DFT results

According to r2SCAN+rVV10, Au2SCl2 [P-1] has a 44 component of the elastic stiffness tensor in Voigt notation of 13.4 GPa, a 55 component of the elastic stiffness tensor in Voigt notation of 10.3 GPa, a 66 component of the elastic stiffness tensor in Voigt notation of 6.9 GPa, a 14 component of the elastic stiffness tensor in Voigt notation of -9.4 GPa, a 15 component of the elastic stiffness tensor in Voigt notation of 2.3 GPa and a 16 component of the elastic stiffness tensor in Voigt notation of -5.3 GPa.

According to DFT-r2SCAN, Mn$_{2}$Si$_{2}$Yb [I4/mmm] has a 11 component of the elastic stiffness tensor in Voigt notation of 152 GPa, a 12 component of the elastic stiffness tensor in Voigt notation of 24.1 GPa, a 13 component of the elastic stiffness tensor in Voigt notation of 46.3 GPa, a 33 component of the elastic stiffness tensor in Voigt notation of 186 GPa, a 44 component of the elastic stiffness tensor in Voigt notation of 65.9 GPa and a 66 component of the elastic stiffness tensor in Voigt notation of 57.1 GPa.

According to r2SCAN+U, CrCsF$_{4}$ [P-62m] has a 11 component of the elastic stiffness tensor in Voigt notation of 50.8 GPa, a 12 component of the elastic stiffness tensor in Voigt notation of 17.1 GPa, a 13 component of the elastic stiffness tensor in Voigt notation of 16.6 GPa, a 33 component of the elastic stiffness tensor in Voigt notation of 162 GPa and a 44 component of the elastic stiffness tensor in Voigt notation of 16.7 GPa.

According to DFT-r2SCAN, Na$_{3}$PaS$_{4}$ [Cmmm] has a 44 component of the elastic stiffness tensor in Voigt notation of 21.6 GPa, a 55 component of the elastic stiffness tensor in Voigt notation of 23.0 GPa and a 66 component of the elastic stiffness tensor in Voigt notation of 20.5 GPa.

According to DFT-r2SCAN, YCuMo2O8 [P1] has a 45 component of the elastic stiffness tensor in Voigt notation of -13.7 GPa, a 46 component of the elastic stiffness tensor in Voigt notation of 3.6 GPa and a 56 component of the elastic stiffness tensor in Voigt notation of 5.7 GPa.

At the r2SCAN+U level, Mn$_{3}$O$_{14}$P$_{4}$ [P1] shows a 44 component of the elastic stiffness tensor in Voigt notation of 36.1 GPa, a 55 component of the elastic stiffness tensor in Voigt notation of 21.9 GPa, a 66 component of the elastic stiffness tensor in Voigt notation of 44.1 GPa, a 14 component of the elastic stiffness tensor in Voigt notation of 2.5 GPa, a 15 component of the elastic stiffness tensor in Voigt notation of 36.5 GPa and a 16 component of the elastic stiffness tensor in Voigt notation of 6.3 GPa.

At the r2SCAN+rVV10 level, C$_{22}$H$_{15}$Cl$_{2}$O$_{6}$P [P1] shows a 11 component of the elastic stiffness tensor in Voigt notation of 24.8 GPa, a 12 component of the elastic stiffness tensor in Voigt notation of 5.8 GPa, a 13 component of the elastic stiffness tensor in Voigt notation of 7.5 GPa, a 22 component of the elastic stiffness tensor in Voigt notation of 19.3 GPa, a 23 component of the elastic stiffness tensor in Voigt notation of 9.3 GPa and a 33 component of the elastic stiffness tensor in Voigt notation of 22.9 GPa.

According to DFT-r2SCAN, Ge$_{3}$MgSr [Cmcm] has a 44 component of the elastic stiffness tensor in Voigt notation of 21.1 GPa, a 55 component of the elastic stiffness tensor in Voigt notation of 29.8 GPa and a 66 component of the elastic stiffness tensor in Voigt notation of 15.4 GPa.

At the DFT-r2SCAN level, Al$_{2}$NiRh [P4/mmm] shows a 11 component of the elastic stiffness tensor in Voigt notation of 278 GPa, a 12 component of the elastic stiffness tensor in Voigt notation of 144 GPa, a 13 component of the elastic stiffness tensor in Voigt notation of 164 GPa, a 33 component of the elastic stiffness tensor in Voigt notation of 251 GPa, a 44 component of the elastic stiffness tensor in Voigt notation of 128 GPa and a 66 component of the elastic stiffness tensor in Voigt notation of 125 GPa.

At the DFT-r2SCAN level, Ca13Y6F43 [R3] shows a 11 component of the elastic stiffness tensor in Voigt notation of 142 GPa, a 12 component of the elastic stiffness tensor in Voigt notation of 69.1 GPa, a 13 component of the elastic stiffness tensor in Voigt notation of 62.3 GPa, a 33 component of the elastic stiffness tensor in Voigt notation of 150 GPa, a 44 component of the elastic stiffness tensor in Voigt notation of 45.1 GPa and a 14 component of the elastic stiffness tensor in Voigt notation of -1.2 GPa.

According to DFT-r2SCAN, Al$_{2}$NiZr$_{6}$ [P-62m] has a 11 component of the elastic stiffness tensor in Voigt notation of 192 GPa, a 12 component of the elastic stiffness tensor in Voigt notation of 77.3 GPa, a 13 component of the elastic stiffness tensor in Voigt notation of 66.2 GPa, a 33 component of the elastic stiffness tensor in Voigt notation of 181 GPa and a 44 component of the elastic stiffness tensor in Voigt notation of 52.3 GPa.

At the DFT-r2SCAN level, AgPS3 [C2/m] shows a 44 component of the elastic stiffness tensor in Voigt notation of 12.0 GPa, a 55 component of the elastic stiffness tensor in Voigt notation of 9.2 GPa, a 66 component of the elastic stiffness tensor in Voigt notation of 5.8 GPa, a 15 component of the elastic stiffness tensor in Voigt notation of 10.7 GPa, a 25 component of the elastic stiffness tensor in Voigt notation of 0.3 GPa and a 35 component of the elastic stiffness tensor in Voigt notation of 1.7 GPa.

According to DFT-r2SCAN, Zr3Rh2Pd [P4/mmm] has a 11 component of the elastic stiffness tensor in Voigt notation of 174 GPa, a 12 component of the elastic stiffness tensor in Voigt notation of 162 GPa, a 13 component of the elastic stiffness tensor in Voigt notation of 153 GPa, a 33 component of the elastic stiffness tensor in Voigt notation of 197 GPa, a 44 component of the elastic stiffness tensor in Voigt notation of 38.6 GPa and a 66 component of the elastic stiffness tensor in Voigt notation of 38.8 GPa.

According to DFT-r2SCAN, CdCu$_{4}$Yb [F-43m] has a 11 component of the elastic stiffness tensor in Voigt notation of 151 GPa, a 12 component of the elastic stiffness tensor in Voigt notation of 82.6 GPa and a 44 component of the elastic stiffness tensor in Voigt notation of 45.5 GPa.

According to DFT-r2SCAN, HLi$_{4}$Si$_{2}$ [Cmmm] has a 11 component of the elastic stiffness tensor in Voigt notation of 149 GPa, a 12 component of the elastic stiffness tensor in Voigt notation of 23.1 GPa, a 13 component of the elastic stiffness tensor in Voigt notation of 5.6 GPa, a 22 component of the elastic stiffness tensor in Voigt notation of 84.6 GPa, a 23 component of the elastic stiffness tensor in Voigt notation of 7.0 GPa and a 33 component of the elastic stiffness tensor in Voigt notation of 94.3 GPa.

According to DFT-r2SCAN, AlMg$_{2}$S$_{8}$Ti$_{3}$ [R-3m] has a 11 component of the elastic stiffness tensor in Voigt notation of 125 GPa, a 12 component of the elastic stiffness tensor in Voigt notation of 57.8 GPa, a 13 component of the elastic stiffness tensor in Voigt notation of 52.7 GPa, a 33 component of the elastic stiffness tensor in Voigt notation of 151 GPa, a 44 component of the elastic stiffness tensor in Voigt notation of 22.4 GPa and a 14 component of the elastic stiffness tensor in Voigt notation of 9.6 GPa.